Simulation summary

- RbAgS (P6₃/mmc): PET-OMat-S+D3(BJ) (machine-learned potential) elastic stiffness coefficient c44 16.13 GPa, polycrystalline Poisson's ratio ν (Hill average) 0.259, longitudinal wave velocity of the polycrystalline aggregate 3.589 km s⁻¹, isotropic aggregate VS 2.047 km s⁻¹, θD^el 227.3 K
- Ca2SeF2 (I4/mmm): DFT-r2SCAN lowest q = 0 optical phonon frequency ν_opt (minus sign if imaginary) 96.07 cm^-1, orientation-averaged phonon thermal conductivity at 300 K 5.964 W m⁻¹ K⁻¹, in-plane (⊥ c) lattice thermal conductivity at 300 K 7.124 W m⁻¹ K⁻¹, c-axis component of the lattice thermal conductivity tensor at 300 K 3.643 W m⁻¹ K⁻¹, directionally averaged lattice thermal conductivity at 300 K without isotope scattering 6.063 W m⁻¹ K⁻¹